Calculated properties

crystal, system, functional, remark, result
Al2O3/In-terminated InAs(001), O atom (bonded to 3 Al at 1.78 to 1.82 Å; 1.4 Å into the amorphous Al2O3 from the interface) in a stack, PBEsol ΔSCF on HSE06 geometries, atoms' shifts narrowly missed their lab check; one small model of the interface, "core-level shift (CLS) of O 1s from its mean binding energy at interior sites of the amorphous Al2O3 0.09 eV; O 1s binding energy shift without final-state screening, measured from the average line inside the amorphous Al2O3 0.34 eV; final-state screening component of the O 1s XPS shift from the mean line in the bulk-like region of the amorphous Al2O3 -0.25 eV"
reaction of ZrF4 with SiH4 to form Zr(SiH3)F3 and HF in the gas phase, -, PBE0-D3(BJ)//ωB97X-D3(BJ), not checked against measurements; the saddle lies below the separated products, activation enthalpy ΔH‡ at 298 K for the singlet pathway from isolated reactants 183.8 kJ/mol
an adlayer of CH on Al-terminated Al3Ti(110), 1.4 nm² cell, r²SCAN+rVV10//rev-vdW-DF2, not checked against measurements, "average formation energy per adsorbed species at 0.7 per square nanometre, relative to CH4 and H2 in the gas phase 1.39 eV; average formation energy per adsorbed species at 2.1 per square nanometre, relative to CH4 and H2 in the gas phase 1.40 eV; average formation energy per adsorbed species at 4.3 per square nanometre, relative to CH4 and H2 in the gas phase 1.45 eV; average formation energy per adsorbed species at 6.4 per square nanometre, relative to CH4 and H2 in the gas phase 1.50 eV"
gaseous [(CuBr)2]⁺, "doublet, cation of: copper monobromide dimer", ωB97X-D3(BJ), -, mode 1 harmonic frequency (6 modes sorted low to high) 43 cm-1; mode 2 harmonic frequency (6 modes sorted low to high) 115 cm-1; mode 3 harmonic frequency (6 modes sorted low to high) 172 cm-1; mode 4 harmonic frequency (6 modes sorted low to high) 222 cm-1; mode 5 harmonic frequency (6 modes sorted low to high) 264 cm-1; mode 6 harmonic frequency (6 modes sorted low to high) 280 cm-1